Sr3SF3 (R-3)
functional: DFT-r2SCAN
electron density-of-states effective mass: 1.6 m_0
CB effective density of states at 300 K: 4.9e+19 cm^-3
energy separation between the two lowest conduction bands: 0.39 eV
effective mass (holes): 4.2 m_0
valence-band density-of-states effective mass: 12 m_0
VB effective density of states at 300 K: 1e+21 cm^-3

SrLaMgTaO6 (Pc)
functional: DFT-r2SCAN
electron density-of-states effective mass: 2.2 m_0
CB effective density of states at 300 K: 8e+19 cm^-3
energy separation between the two lowest conduction bands: 0.13 eV
effective mass (holes): 6.8 m_0
valence-band density-of-states effective mass: 13 m_0
VB effective density of states at 300 K: 1.2e+21 cm^-3

Cs6AuI2Br3 (C2/m)
functional: r2SCAN+rVV10
electron density-of-states effective mass: 1.2 m_0
CB effective density of states at 300 K: 3.5e+19 cm^-3
energy separation between the two lowest conduction bands: 0.34 eV
effective mass (holes): 7.9 m_0
valence-band density-of-states effective mass: 7.0 m_0
VB effective density of states at 300 K: 4.7e+20 cm^-3

Eu(H2PO4)2 (P1)
functional: r2SCAN+rVV10
electron density-of-states effective mass: 0.31 m_0
CB effective density of states at 300 K: 4.4e+18 cm^-3
energy offset of the next same-spin conduction band: 1.69 eV
energy separation to the opposite-spin conduction band minimum: 0.14 eV
valence-band density-of-states effective mass: 45 m_0
VB effective density of states at 300 K: 7.6e+21 cm^-3